crystal & symmetry & functional & image contrast of the mask's dense lines [%] & mask ΔBF between two pitches [nm] \\
\hline
Rh$_4$AgIn$_5$ & No. 166 & Meep, on r²SCAN & 96.3 & 6.0 \\